Within DFT (LDA), Er-doped m-HfO2 (P21/c), 18.8 cat% Er, with 4.69% compensating O vacancies (cell and ions relaxed to zero stress, single Hf26Er6O61 SQS cell) is found to have a mean strain-clamped static permittivity, electronic plus ionic of 16.7, a smallest principal static relative permittivity, strain-clamped of 14.8, an intermediate principal static dielectric constant (strain-clamped) of 17.0 and a largest principal static dielectric constant at fixed strain of 18.1.
Within r2SCAN+rVV10//rev-vdW-DF2, Me-amd adsorbed on Si-terminated IrSi(011) (axes b < a < c) (Me-amd: N,N'-dimethylacetamidinate) (remark: the same calculation in rev-vdW-DF2 missed its lab check) is found to have a formation energy w.r.t. CH4(g) + NH3(g) + H2(g) of 2.74 eV.
Within one-shot HSE06 on r2SCAN+rVV10 orbitals and geometries, a free-standing (100) film of 6 cation layers cut from antipolar orthorhombic (Pbca) Hf0.5Zr0.5O2 (indexed on a 10.0 × 5.2 × 5.1 Å cell, Hf and Zr in alternate planes, with 2 × (O replaced by 2 F) on each face per 27 Å² cell) (remark: not checked against measurements; the k-mesh can miss a band edge) is found to have a depth of the bulk conduction band minimum below the mean vacuum level of the two faces of 3.02 eV.
Within ωB97M(2) with measured sublimation enthalpies and rev-vdW-DF2's formation energy of the solid, the reaction Co(acac)2(g) + 2 SiH2I2(g) → CoSi2(s) + 3 C2H2(g) + 4 CO(g) + 6 H2(g) + 2 I2(g) (acac: acetylacetonate) (remark: the same calculation in ωB97M-V missed its lab check) is found to have a Δ_rH(298 K) of 11.97 eV.
Within PBEsol on r2SCAN geometries, an extra Y atom in hydrogenated amorphous silicon carbonitride (SiCN:H) with 39% H (charge 0, mean over cells' lowest sites) (remark: not checked against measurements; the glass is a bond-switching model; the glass settled further in some cells) is found to have a solution energy referenced to bulk Y of 0.14 eV and a solution energy relative to an isolated Y atom of -4.48 eV.
polar orthorhombic (Pca21) HfO2 with La on 12.5% of the cation sites and compensating vacancies on 3.12% of the O sites (stress-free, one quasi-random Hf28La4O62 cell) was studied in DFT-PBEsol, where its mean strain-clamped static permittivity, electronic plus ionic equals 25.1, its static relative permittivity ε_r along the long axis a at constant strain equals 23.3, its static dielectric constant along b at fixed strain equals 25.6 and its ε_33^S (static, polar axis c) equals 26.5.
Within DFT-r2SCAN, a potassium dopant on a carbon site (K_C) in 3C-carborundum (space group #216) (defect charge of +3) is found to have a K displacement from the ideal lattice site of 0.00 Å.
the second transition state in the aqueous oxidation of the Si-Ge bond of Si(OSiH3)2(GeH3)-GeH3 (a cluster model of SiGe under its native oxide) by HO2⁻ (3 further explicit waters, etchant at 1 mol/L, multistep oxidation; at this point: Ge-O forms, Si-Ge breaks and O-O breaks) was studied in B3LYP-D4/C-PCM, where its d(Si–Ge) for the bond to the leaving group equals 2.564 Å and its magnitude of the unstable-mode frequency equals 334 cm⁻¹.
Within PBEsol ΔSCF on r2SCAN+rVV10 geometries, a C atom (in C3H8ClOSi; bonded to 2 H and 2 C) of the adsorbed product of the step O-Si(nPr)Cl2* + H2O → O-Si(nPr)Cl(OH)* + HCl (earlier: Si(nPr)Cl3 binds at O-H and loses Cl as HCl) on α-cristobalite SiO2 (101) with silanol number α_OH = 4.9 nm⁻² (single silanols) (at a coverage of 0.61/nm²) (remark: its lab check passed, but had no case like this; the product may have lower forms) is found to have a C 1s binding energy (referenced to the vacuum level of the adsorbate-free surface, calibrated to one measured line) of 290.30 eV.
Within DFT-PBEsol, the band of the Si-H stretch of SiH bonded to three Si (one mode per cell) at the reacting site after the step H2O(g) → OH* + H* (at the two atoms of one dimer (bare Si and bare Si)) on clean Si(001)-2×1 (2.4 nm² cell) (remark: not checked against measurements; the product may have lower forms; rough, from few k-points) is found to have an integrated IR absorption intensity per cell, summed over both in-plane polarisations of 24 km/mol.
Within PBE0-D3(BJ), the gas-phase reaction InCl2(OEt) → InCl2 + OEt is found to have a reactant In-O distance to the leaving group of 1.961 Å, a total Mayer-Wiberg bond order to the leaving ligand of 0.80, a k_rel (relaxed force constant) of the bond undergoing dissociation of 311 N/m, a net Bader charge on the leaving group in the reactant of -0.57 e and a vertical bond dissociation energy, electronic energy only of 284 kJ mol⁻¹.
A Zn atom (bonded to 4 O at 1.95 to 2.01 Å) in amorphous InGaZnO_x (In/Ga/Zn molar ratio 1/3/6) (defect-free, melt-quenched sample 1) was studied in r2SCAN with semicore states (remark: such values missed their lab check; a learned potential made the glass), where its ⁶⁷Zn C_Q equals 15.6 MHz.